{"compound": "adsorbed SiCl on the Co/Si-terminated (110) surface of CoSi2", "system": "1.21 nm² cell", "method": "r2SCAN+rVV10//rev-vdW-DF2", "remark": "not checked against measurements; lies above a mixture of thinner and denser layers in rev-vdW-DF2", "coverage-dependent average formation energy per adsorbate, θ = 3.3 nm⁻², relative to SiH4, HCl and H2 in the gas phase [eV]": -1.81, "coverage-dependent average formation energy per adsorbate, θ = 4.9 nm⁻², relative to SiH4, HCl and H2 in the gas phase [eV]": -1.74, "coverage-dependent average formation energy per adsorbate, θ = 8.2 nm⁻², relative to SiH4, HCl and H2 in the gas phase [eV]": -1.74}
{"compound": "interstitial H in amorphous In-Zn oxide (In:Zn = 1:3)", "method": "HSE06 (relaxed in HSE06) + transition-state theory with r2SCAN prefactors", "remark": "a learned potential made the glass; the activation energy is too high, to judge by measurements", "SD over samples of the activation energy for defect diffusion (charge +1, 100–400 °C) [eV]": 0.20}
{"compound": "a-HfO2 with a surface OH coverage of 6.7 per nm²", "system": "reaction O-H* + HfCp(NMe2)3 → O-Hf(C5H5)(NMe2)2* + HNMe2 (HfCp(NMe2)3 = (cyclopentadienyl)tris(dimethylamido)hafnium) at a full inhibitor layer of methanethiol (bound by MeSH + OH* → CH3S* + H2O; 3.3 per nm²), less one molecule per cell,, 1.19 nm² cell", "method": "r2SCAN+rVV10", "remark": "one patch of a glass that a learned potential made", "q_Bader of the reacting O atom at the transition state [e]": -1.32, "q_Bader of the reacting H atom at the transition state [e]": 0.43, "q_Bader of the reacting Hf atom at the transition state [e]": 2.36, "q_Bader of the reacting N atom at the transition state [e]": -1.16}
{"compound": "amorphous InGaZnO4 with 6.9 OH per nm²", "system": "surface Zn atom (bonded to 4 O; 2.6 Å below the adsorbate-free surface's top heavy atom) beside the adsorbed product of the step O-ZrCl3* + H2O → O-ZrCl2(OH)* + HCl (earlier: ZrCl4 binds at O-H and loses Cl as HCl), coverage 0.86 per nm²", "method": "HSE06 ΔSCF on r2SCAN+rVV10 geometries", "remark": "its lab check passed, but had no case like this; one small patch, and a learned potential made the glass; the surface is metastable, as it has a lower form; its calibration, in a metal, may not carry over; the product may have lower forms", "zinc 2p3/2 ionisation energy referred to the adsorbate-free surface's vacuum level after calibration against a single measured line [eV]": 1025.99}